DFT results

InScZnO4 (space group No. 160) was studied in revTPSS, where its calculated band gap equals 1.82 eV.
Within PBEsol, Cu5Sn4 (space group No. 139) is found to have a density of states within about 0.2 eV of the Fermi level of 0.383 states/eV per atom.